crystal & system & functional & remark & C_Q (e²qQ/h) of ¹⁷O [MHz] \\
\hline
a-InGaZnO₄ (low density, 5.53 g/cc) & O atom (bonded to 1 In and 2 Ga; 3.33 Å from the defect) at an O vacancy holding one H (charge -1; as H on metal; the missing O was bonded to 2 In and 1 Zn; nearest metals Zn at 1.7 Å, In at 1.7 Å, In at 2.3 Å, Zn at 3.2 Å and In at 3.3 Å) & HSE06 on r2SCAN geometries & such values missed their lab check; a learned potential made the glass; metals trap two of the electrons, and in HSE06 such forms are almost never as stable as charge +1 & 5.75 \\